Simulation summary

Crystal & Case & Method & Remark & Result \\
\hline
otherwise H-covered Si(001)-2×1 & reaction SiH2CH3* + H* → SiH2* + CH4(g) (elimination from an adsorbed fragment; the group's CH3 leaves with the other site's H) at neighbouring atoms of two dimers in one row (Si-SiH2CH3 and Si-H), 2.36 nm² cell & r2SCAN+rVV10 & not checked against measurements; the path's product lies well above the lowest & ΔE‡_rev (adsorbed products) 0.43 eV \\
α-cristobalite SiO2(101) with 4.9 single silanols per nm² & reaction O-Hf(NEtMe)3* + N2H4 → O-Hf(NEtMe)2(NHNH2)* + HNEtMe (co-reactant's ligand exchange; following O-H* + Hf(NEtMe)4 → O-Hf(NEtMe)3* + HNEtMe; the grafted Hf is bonded to one O and one OH of the surface), 1.63 nm² cell & r2SCAN+rVV10 & this method missed its lab check on barriers; a barrierless path may exist; a higher saddle may lie on the way; a lower path may exist; other bonds change too & ΔE‡_rev (adsorbed products) 1.35 eV \\
Si DB with three C nearest neighbours near the interface of SiO2/4H-SiC, polar faces & 0.8 Å into the 4H-SiC from interface 1, the Si face, (0001), of 4H-SiC against SiO2, total charge -1, reaction: Si-H → H in one of that atom's back bonds & HISS & one path at one site in one model; the bonds that change differ from those named; the same calculation in HSE06 missed its lab check & reverse barrier 0.44 eV \\